DFT results

Within PBEsol, In2GaAlO6 (R3) is found to have a lattice constant a of 5.202 Å, a c-axis lattice parameter of 13.58 Å, a mass density of 6.613 g/cc, an average distance from each atom to its closest neighbor of 1.956 Å, a d$_{min}$(Al–first shell) of 1.893 Å and a longest Al bond length in the first coordination shell of 1.994 Å.
Within PBEsol, BaSr2Sn3O9 (P4/mmm) (-1.6% biaxial strain in the (001) plane) is found to have a lattice constant a of 4.019 Å, a c-axis lattice parameter of 12.36 Å, a mass density of 6.757 g/cc, an average distance from each atom to its closest neighbor of 2.186 Å, a d$_{min}$(Sr–first shell) of 2.842 Å and a longest Sr bond length in the first coordination shell of 2.861 Å.
zinc-blende InAs (F-43m) (-2.4% biaxial strain in the (001) plane, other dimensions held) was studied in PBE0, where its computed band gap E$_g$ equals 0.28 eV. As measured, unstrained InAs (cubic, F-43m) has a band gap of 0.36 eV (300 K).
Within PBE+D3(BJ), AlB$_3$N$_4$ (Imm2, orthorhombic) (remark: doubtful) is found to have a conduction-band effective mass of 0.95 mₑ.
Within PET-MAD-S 1.6 (machine-learned potential), scheelite-type SrMoO4 (I41/a) (+1% uniaxial strain along [001]) is found to have a strain energy per atom of 0.328 meV/atom and a longitudinal stress in uniaxial tension (+) or compression (−) of 0.766 GPa.
Within r2SCAN, a two-dimensional (2D) nanosheet of Hf$_2$Zr$_2$S$_3$Se$_5$ (remark: doubtful: it includes the strain energy of another functional's geometry) is found to have a ΔE$_f$ of -1.65 eV atom⁻¹.
Fe2Co3Cu3 (P4mm) (+1.2% biaxial strain in the (001) plane) was studied in SevenNet-0 (machine-learned potential), where its atomic volume equals 11.5 Å3/atom.
Within PBE, SnSi$_3$O$_8$ (Cmmm, orthorhombic) is found to have a m$_h$* (harmonic average over directions) of 1.402 mₑ.